tetragonal strontium lead zirconium oxide SrPbZr2O6 (I-42m) by DFT (PBE) => harmonic average of the effective mass of holes over crystal directions 1.918 m_e
Sr2Pd4As2SbP (P4mm), +2.4% biaxial strain in the (100) plane, other dimensions held by rSCAN => density of electronic states g(E) within roughly 0.2 eV on either side of the Fermi level 0.436 states/eV per atom
HfSi3O8 (P3) by DFT (PBE) (remark: without LO-TO splitting) => highest optical phonon frequency at Γ 1191 cm^-1
orthorhombic Au3Ag3Sn2 intermetallic (Pmm2) by DFT-LDA => theoretical density 13.41 g/cm³, average nearest-neighbor distance ⟨dNN⟩ 2.895 Å, lattice parameter along the a axis 4.748 Å, lattice parameter b 5.871 Å, c 5.118 Å, average distance from the Au site to its 12 nearest neighbors 2.933 Å
hexagonal cesium lutetium manganese oxide CsLuMn2O6 (P-6m2), at 6 GPa by DFT (PBE) => mean atomic volume 12 Å3/atom
cubic Rb2SiF6 (Fm-3m) by SevenNet-0 (machine-learned potential) => formation energy -3.1 eV/atom [experimental value: formation enthalpy = -2838 kJ/mol (single crystal, 298 K)]
trigonal hafnium niobium sulfide HfNb3S8 (P-3m1) by rev-vdW-DF2 => density of electronic states g(E) within roughly 0.4 eV on either side of the Fermi level 0.463 states/eV per atom
CsMnAs3O9 (R3) by PBE+U => lattice parameter along the a axis 11.07 Å, c 7.893 Å
W4GaS8 (F-43m), -0.75% biaxial strain in the (001) plane by GFN1-xTB (tight binding) => E_strained − E_unstrained 0.843 meV atom⁻¹, mean in-plane stress (negative in compression) -1.266 GPa
rhombohedral Ti5V2C2N5 (R3m), (0001) biaxial strain, ε = +3% by DFT (PBE) => mean atomic volume 10 Å3/atom
tetragonal tantalum oxide Ta2O5 (I4/mmm) by DFT (PBE) => formation energy -2.9 eV/atom [experimental value: Ta2O5 (phase not stated): formation enthalpy = -2040 kJ/mol, or -3.02 eV/atom (298 K)]
tetragonal RuIrCuAg intermetallic (P4mm) by SevenNet-l3i5 (machine-learned potential) => C44 70.45 GPa, Poisson's ratio (Voigt–Reuss–Hill average) 0.349, longitudinal wave velocity of the polycrystalline aggregate 4.629 km/s, transverse wave speed cT in a polycrystalline solid 2.227 km/s, Debye temperature (elastic) 303.6 K
trigonal TaSiC2 (P3m1) by DFT (PBEsol) => theoretical density 7.953 g/cm³, average nearest-neighbor distance ⟨dNN⟩ 1.960 Å, lattice parameter along the a axis 3.205 Å, c 16.40 Å, average distance from the Ta site to its 4 nearest neighbors 2.064 Å
orthorhombic Ti3MoSi3Ge (Pmm2), (100) biaxial strain, ε = +1.6% by DFT (r2SCAN) => lattice parameter along the a axis 3.484 Å, lattice parameter b 4.532 Å, c 7.618 Å, theoretical density 5.472 g/cm³, average nearest-neighbor distance ⟨dNN⟩ 2.567 Å, minimum distance from Mo to its nearest neighbors 2.578 Å
Ni3Sn (Fm-3m) by DFT (PBE) => formation energy -0.1 eV/atom [experimental value: Ni3Sn (LT, P63/mmc): formation enthalpy = -99.6 kJ/mol (298 K, nominal composition Ni0.74Sn0.26, tin solution calorimetry)]
monoclinic ordered Sn0.6Si0.4 (Cm), (001) biaxial strain, ε = -2% by DFT (r2SCAN) => E_strained − E_unstrained 8.669 meV atom⁻¹, mean in-plane stress (negative in compression) -2.474 GPa
monoclinic silver aluminum molybdenum oxide AgAlMo2O8 (P2/c) by DFT (r2SCAN) => mean atomic volume 11 Å3/atom
monoclinic PbSnSTe (C2/m) by DFT (PBEsol) (remark: doubtful: it includes the strain energy of another functional's geometry) => formation energy -0.4 eV/atom
hcp Ir by DFT (PBEsol) => softest optical mode frequency at q = 0 (negative if unstable) 126.5 cm^-1
monoclinic tantalum platinum silicide TaPt7Si8 (Pm) by SCAN (remark: doubtful: it includes the strain energy of another functional's geometry) => formation energy -0.7 eV/atom
rhombohedral indium gallium aluminum antimonide InGa2AlSb4 (R3m) by DFT (r2SCAN) (remark: doubtful: the gap is so narrow that the bands may be inverted) => harmonic average of the effective mass of holes over crystal directions 0.066 m_e
cubic barium osmium hydride Ba2OsH6 (Fm-3m) by DFT (PBEsol) => mean atomic volume 14 Å3/atom
monoclinic ordered Ge0.75Si0.25O2 (P2), uniaxial [100] strain of +1.5% by DFT (PBE) => ε(0) 15
CoZnTe2 (R3m), -3% uniaxial strain along [1-100] by DFT (PBEsol) => avg. transverse strain εT 1.063 %